Simulation summary

| Formula | Space group | Theory | Result |
|---|---|---|---|
| AgZr<sub>4</sub>S<sub>8</sub> (silver zirconium sulfide) | F-43m, cubic | DFT (r2SCAN) | states at the Fermi level per eV per atom of its element (Ag 4d) 0.016; states at the Fermi level per eV per atom of its element (Zr 4d) 0.81; states at the Fermi level per eV per atom of its element (S 3p) 0.066 |
| Nb-Pd-Au compound NbPdAu | Pnma, orthorhombic | DFT (r2SCAN) | states at the Fermi level per eV per atom of its element (Nb 4d) 0.94; states at the Fermi level per eV per atom of its element (Pd 4d) 0.24; states at the Fermi level per eV per atom of its element (Au 5d) 0.11 |